DFT results

Formula  Symmetry  Case  Theory  Remark  Result
cubic calcium fluoride (CaF2)  Fm-3m  Y atom occupying a Ca lattice site neighboring an O atom occupying a F lattice site, charge 0, C3v symmetry, local vibrational mode: the highest of 2, mainly a stretch of Y-O  HSE06 at r2SCAN's lattice  -  harmonic wavenumber 571 cm-1
hydroxylated (001) face of monoclinic-phase HfO2 with bridge-bonded OH at an areal density of 7.6 nm⁻²  -  band of the Mo-O stretch of O bonded to Hf and Mo (one mode per cell) at the reacting site after the step O-H* + O-MoO2Cl* → (O)2MoO2* + HCl (earlier: MoO2Cl2 binds at O-H and loses Cl as HCl), cell covering 1.1 square nanometres  PBEsol  such values missed their lab check in r2SCAN+rVV10; the product may have lower forms  harmonic wavenumber 812 cm-1
β-Si3N4(0001) with 6.0 NH2 and 6.0 NH per nm²  -  band of the antisymmetric N-H stretch of weakly hydrogen-bonded NH2 bonded to Si (one mode per cell) at the reacting site before the step N-H* + SiCl4 → N-SiCl3* + HCl, 1.5 nm² cell  r2SCAN+rVV10  such values missed their lab check in r2SCAN+rVV10  harmonic wavenumber 3601 cm-1; harmonic wavenumber with D in place of H 2654 cm-1
h-BN  P63/mmc  interstitial H atom neighboring an O atom occupying a N lattice site, at the measured lattice, charge 0, Cs symmetry, local vibrational mode: the only one, mainly a stretch of B-H  PBEsol  -  harmonic wavenumber 2535 cm-1
ordered Hf0.5Zr0.5O2  Pc  N atom occupying an O lattice site neighboring a N atom occupying an O lattice site, polar orthorhombic phase, Hf and Zr in alternate (001) planes, charge +3, at a 3-fold site of O and a 4-fold site of O, C1 symmetry, local vibrational mode: the only one, mainly a stretch of N-N  RPBE at r2SCAN's lattice  its lab check passed, but had no case like this  harmonic wavenumber 1848 cm-1
cuprite Cu2O  -  vacant O site neighboring a N atom occupying an O lattice site, charge 0, Cs but nearly C2v symmetry, local vibrational mode: the 3rd highest of 3  HSE06 at r2SCAN's lattice  its lab check passed, but had no case like this; may lie within the host's longitudinal optical band  harmonic wavenumber 669 cm-1
adsorbate-free Co(0001)  -  band of the bend of CH bonded to two C and two Co (mixed with the bend of NH bonded to C and two Co; bend of CH bonded to two C; the higher in wavenumber of 2 such; one mode per cell) at the reacting site after the step aniline → NHPh* + H* (aniline dissociates at a bond to H), cell covering 0.8 square nanometres  PBEsol  such values missed their lab check in r2SCAN+rVV10; the product may have lower forms  harmonic wavenumber 1210 cm-1
α-quartz GeO2  P3121  Al on Ge's site next to interstitial H, charge 0, C1 symmetry, local vibrational mode: the 5th highest of 6, in a phonon gap  r2SCAN  its lab check passed, but had no case like this; may lie within the host's longitudinal optical band  harmonic wavenumber 637 cm-1
gallium nitride (GaN)  -  P atom occupying a N lattice site neighboring a Fe atom occupying a Ga lattice site, charge -1, Cs symmetry, local vibrational mode: the 2nd highest of 3, in a phonon gap  PBEsol at r2SCAN's lattice  its lab check passed, but had no case like this  harmonic wavenumber 444 cm-1
α-cristobalite SiO2(101) surface with 4.9 single silanol groups per nm²  -  band of the Si-O stretch of OH bonded to Si (2 modes per cell) at the reacting site before the step Hf-O-H* + SiH(NMe2)3 → Hf-O-SiH(NMe2)2* + HNMe2 (earlier: HfCl4 binds at O-H and loses Cl as HCl, then H2O replaces the grafted group's Cl with OH, releasing HCl (three times)), cell covering 1.6 square nanometres  PBEsol  such values missed their lab check in r2SCAN+rVV10  harmonic wavenumber (intensity-weighted mean) 942 cm-1
bixbyite In2O3  -  O interstitial neighboring a W atom occupying an In lattice site, charge +1, C1 symmetry, local vibrational mode: the 2nd highest of 5  HSE06 at r2SCAN's lattice  its lab check passed, but had no case like this  harmonic wavenumber 735 cm-1
amorphous InGaZnO4 surface model (OH coverage = 6.9 nm⁻²)  -  band of the O-H stretch of OH bonded to Ga (mixed with the O-H stretch of OH bonded to In and Zr; one mode per cell) at the reacting site after the step O-ZrCl3* + H2O → O-ZrCl2(OH)* + HCl (earlier: ZrCl4 binds at O-H and loses Cl as HCl), cell covering 1.2 square nanometres  PBEsol  such values missed their lab check in r2SCAN+rVV10; one small patch, and a learned potential made the glass; other bonds also changed, which the equation doesn't show; the product may have lower forms  harmonic wavenumber 3716 cm-1
gallium arsenide (GaAs)  -  Be atom occupying a Ga lattice site neighboring an As antisite on the Ga site, charge +1, Cs symmetry, local vibrational mode: the highest of 3  HSE06 at r2SCAN's lattice  -  harmonic wavenumber (64-site cell, one k-point) 520 cm-1
β-Ga2O3(010) with no adsorbed species  -  band of the Mo-O stretch of O bonded to two Ga and Mo (mixed with the Ga-O stretch of O bonded to two Ga and Mo; skeletal bend at Ga bonded to five O; one mode per cell) at the reacting site after the step MoO2Cl2 → MoO2Cl* + Cl*, cell covering 1.4 square nanometres  rev-vdW-DF2  such values missed their lab check in r2SCAN+rVV10; other bonds also changed, which the equation doesn't show; the product may have lower forms  harmonic wavenumber 641 cm-1
adsorbate-free Cu(111)  -  band of the antisymmetric C-H stretch of CH3 bonded to N (2 modes per cell) at the reacting site after the step SiMe3(NMe2) → SiMe3* + NMe2*, cell covering 0.9 square nanometres  r2SCAN+rVV10  such values missed their lab check in r2SCAN+rVV10; the product may have lower forms  harmonic wavenumber (intensity-weighted mean) 3004 cm-1; anharmonic wavenumber (Morse estimate) 2854 cm-1; harmonic wavenumber with D in place of H 2225 cm-1
4H-SiC  P63mc  Ga atom occupying a Si lattice site neighboring a C antisite on the Si site, 4H polytype, charge -1, Cs symmetry, local vibrational mode: the 3rd highest of 4, in a phonon gap  r2SCAN  its lab check passed, but had no case like this  harmonic wavenumber 676 cm-1; harmonic wavenumber (¹³C in place of ¹²C at the defect's C) 673 cm-1
Si(111)–OH at 100% coverage of the Si atop sites  -  band of the O-H stretch of OH bonded to Si (5 modes per cell) at the reacting site before the step O-H* + SiMe3(NMe2) → O-SiMe3* + HNMe2, cell covering 1.2 square nanometres  PBEsol  an idealized termination  harmonic wavenumber (intensity-weighted mean) 3664 cm-1
monoclinic ZrO2  P21/c  Ga atom occupying a Zr lattice site neighboring a C atom occupying an O lattice site, charge +1, at a 3-fold site of O, C1 symmetry, local vibrational mode: the 2nd highest of 2, an asymmetric O-C-O stretch  RPBE at r2SCAN's lattice  its lab check passed, but had no case like this; the structure may be metastable in r2SCAN  harmonic wavenumber 875 cm-1
2H-WS2  P63/mmc  Ta atom occupying a W lattice site neighboring a N atom occupying a S lattice site, 2H polytype, at the measured lattice, charge 0, Cs symmetry, local vibrational mode: the highest of 4  PBEsol  -  harmonic wavenumber 621 cm-1
tetragonal SrTiO3  -  interstitial H atom neighboring an Al atom occupying a Ti lattice site, charge 0, C1 but nearly Cs symmetry, local vibrational mode: the 3rd highest of 3, a bend or wag of H across its bond to O  r2SCAN  the perfect host has unstable modes in r2SCAN; may lie within the host's longitudinal optical band  harmonic wavenumber 871 cm-1; harmonic wavenumber (¹⁸O in place of ¹⁶O at a nearby O) 866 cm-1
adsorbate-free Al(111)  -  band of the antisymmetric C-H stretch of CH3 bonded to Si (6 modes per cell) at the reacting site before the step SiMe3* → SiMe2* + Me* (earlier: SiMe3(NMe2) dissociates at its bond to NMe2), cell covering 1.1 square nanometres  rev-vdW-DF2  such values missed their lab check in r2SCAN+rVV10  harmonic wavenumber (intensity-weighted mean) 2979 cm-1
Si0.5Ge0.5(100)-(2×1):H (one H bonded to each dimer atom)  -  band of the antisymmetric deformation of CH3 bonded to C (mixed with the scissor of CH2 bonded to C and N; antisymmetric deformation of CH3 bonded to N; 8 modes per cell) at the reacting site after the step Si-H* + Hf(NEtMe)4 → Si-Hf(NEtMe)3* + HNEtMe, cell covering 1.2 square nanometres  PBEsol  one random arrangement of the alloy; the product may have lower forms  harmonic wavenumber (intensity-weighted mean) 1411 cm-1
diamond-cubic Ge  Fd-3m  C on Ge's site next to a vacancy of Ge, at the measured lattice, charge -2, C3v symmetry, local vibrational mode: the only one, 2-fold degenerate  HSE06  -  harmonic wavenumber (64-site cell, one k-point) 620 cm-1
adsorbate-free Rh(111)  -  band of the in-plane vibration of H bonded to three Rh (the higher in wavenumber of 2 such; one mode per cell) at the reacting site before the step Et* + H* → C2H6 (earlier: C2H6 dissociates at a bond to H), cell covering 1.0 square nanometres  r2SCAN+rVV10  such values missed their lab check in r2SCAN+rVV10  harmonic wavenumber 856 cm-1; harmonic wavenumber with D in place of H 606 cm-1
Ru(0001) with a (2×2) O adlayer at quarter-monolayer coverage in hcp hollows  -  band of the antisymmetric W-F stretch of F bonded to W (one mode per cell) at the reacting site after the step WF6 → WF5* + F*, cell covering 1.0 square nanometres  PBEsol  such values missed their lab check in r2SCAN+rVV10; the product may have lower forms  harmonic wavenumber 693 cm-1
adsorbate-free Mo(110)  -  band of the bend of SiH bonded to three Mo (the lower in wavenumber of 2 such; one mode per cell) at the reacting site after the step SiH3(NiPr2) → SiH3* + NiPr2*, cell covering 1.1 square nanometres  r2SCAN+rVV10  such values missed their lab check in r2SCAN+rVV10; the product may have lower forms  harmonic wavenumber 499 cm-1; harmonic wavenumber with D in place of H 380 cm-1
zinc oxide (ZnO)  -  Na atom occupying a Zn lattice site neighboring a N atom occupying an O lattice site, charge +2, C1 symmetry, local vibrational mode: the highest of 2, mainly a stretch of O-N  PBEsol at r2SCAN's lattice  its lab check passed, but had no case like this  harmonic wavenumber 1419 cm-1
aluminum arsenide (AlAs)  -  vacant As site neighboring a Be atom occupying an Al lattice site, charge -1, Cs symmetry, local vibrational mode: the 2nd highest of 3  HSE06 at r2SCAN's lattice  -  harmonic wavenumber (64-site cell, one k-point) 547 cm-1
zinc selenide (ZnSe)  -  interstitial H atom, charge -1, C2v symmetry, local vibrational mode: the 2nd highest of 3  r2SCAN  the structure may be metastable in r2SCAN  harmonic wavenumber 1096 cm-1; harmonic wavenumber (64-site cell, one k-point) 1079 cm-1; harmonic wavenumber (D in place of the defect's H) 780 cm-1